Simulation summary

[r2SCAN meta-GGA] non-crystalline In-Ga oxide of metal composition In:Ga = 2:1, O atom (bonded to 2 In and 2 Ga; 2.61 Å from the defect) at an O vacancy (charge 0; the missing O was bonded to 2 In and 1 Ga; nearest metals In at 1.7 Å, Ga at 1.9 Å, In at 2.4 Å, In at 3.4 Å and In at 3.4 Å) (remark: not checked against measurements; a learned potential made the glass; it may ionize in a larger cell; with the core hole its sign may differ): initial-state O 1s binding-energy shift (relative to its element's mean in the defect-free film) = -0.06 eV, initial-state O 1s binding-energy shift (relative to the same atom without the defect) = 0.19 eV
[r2SCAN meta-GGA] non-crystalline In-Zn oxide of metal composition In:Zn = 2:1, O atom (bonded to 2 In and 2 Zn; 3.09 Å from the defect) at an O vacancy with one H 3.7 Å away (charge -1; as H on metal; the missing O was bonded to 1 In and 2 Zn; the metals nearest to the vacant site are Zn at 1.7 Å, In at 1.8 Å, Zn at 1.8 Å, Zn at 3.0 Å and In at 3.4 Å) (remark: not checked against measurements; a learned potential made the glass; it may ionize in a larger cell; metals trap two of the electrons, and in HSE06 such forms are almost never as stable as charge +1; without the cell's charged background, about 0.2 eV higher per unit of positive charge; with the core hole its sign may differ): initial-state O 1s binding-energy shift (relative to its element's mean in the defect-free film) = -0.01 eV, initial-state O 1s binding-energy shift (relative to the same atom without the defect) = 0.04 eV